According to PBEsol, ScIn3Ga4O12 (C2/m, no. 12) has an E_f of -2.03 eV atom⁻¹.
At the MACE-MPA-0 (machine-learned potential) level, Fe2Pd8Au (C2/m, no. 12) shows an E_f of -0.09 eV atom⁻¹.
According to MACE-MPA-0 (machine-learned potential), Pt2Ni2Cu3Ru (I4mm, no. 107) has an E_f of 0.06 eV atom⁻¹.
According to PBEsol, RuB (P63/mmc, no. 194) has an E_f of -0.28 eV atom⁻¹.
At the rev-vdW-DF2 level, ordered Bi2Te1.5S1.5 (Pmn21, no. 31) shows an E_f of -0.28 eV atom⁻¹.
At the PBEsol level, Ag2FeSnS4 (Pmn21) (remark: not the ground state) shows an E_f of -0.25 eV atom⁻¹. In experiments on Ag2FeSnS4 (phase not stated), the formation enthalpy is -345.3 kJ/mol (298 K, EMF).
According to r2SCAN, TiBiSe2 (P-6m2) has an E_f of -0.89 eV atom⁻¹.
At the PBEsol level, TiTaNi2Si2 (Amm2, no. 38) shows an E_f of -0.44 eV atom⁻¹.
According to AM05, Fe6Co4PdNi (P4mm, no. 99) (remark: doubtful: it includes the strain energy of another functional's geometry) has an E_f of 0.01 eV atom⁻¹.
According to PBEsol, U2RuC2 (I4/mmm, no. 139) has an E_f of -0.20 eV atom⁻¹.
At the LDA level, Heusler YCu2In (Fm-3m) (remark: doubtful: it includes the strain energy of another functional's geometry) shows an E_f of -0.33 eV atom⁻¹.
According to rVV10, ordered MoS0.5Te1.5 (Pmn21, no. 31) has an E_f of -0.35 eV atom⁻¹.